First-principles data

Crystal; Symmetry; Case; Functional; Result
CuIrAl4; Pmmn; 2/2 superlattice; LDA; calculated E_gap 0.00 eV
Pd2AuSn; Fm-3m; -; vdW-DF3-opt2; mean density of states in a window of roughly ±0.4 eV centred on E_F 0.430 states/eV per atom
HfLi2AgAuHg; Pm; 1/1 superlattice; PBEsol; calculated E_gap 0.00 eV
CaMg2Se3; P-3m1; -; PBEsol; cell volume per atom 21.9 Å^3/atom